Crystal, Symmetry, System, Theory, Remark, Energy relative to the P3m1 order with 17% unlike pairs [meV/atom]
CuPt-ordered InAlP2, -, -, PET-MAD-S 1.6 (machine-learned potential), -, -0.377
trigonal MgZnO2, "P3m1, No. 156", ordered P3m1 structure with 33% unlike-atom pairs, PBEsol, -, -2.442
CuPt-ordered Ga2PAs, R3m, -, PET-OMat-S (machine-learned potential), -, 0.184
Ga2AlAs3, P3m1, P3m1 order with 33% unlike pairs, PBE, -, 0.721
CuPt-ordered In2PAs, -, -, r2SCAN+rVV10, doubtful: it includes the strain energy of another functional's geometry, 0.313
trigonal MgZn2O3, "P3m1, No. 156", ordered P3m1 structure with 33% unlike-atom pairs, MACE-MPA-0 (machine-learned potential), -, -1.921
Ga2AlSb3, P3m1, P3m1 order with 33% unlike pairs, r2SCANh, doubtful: it includes the strain energy of another functional's geometry, 1.480
trigonal GaAlN2, "P3m1, No. 156", ordered P3m1 structure with 50% unlike-atom pairs, LDA, doubtful: it includes the strain energy of another functional's geometry, 1.778
trigonal GaAlAs2, "P3m1, No. 156", ordered P3m1 structure with 33% unlike-atom pairs, PBE, -, 0.680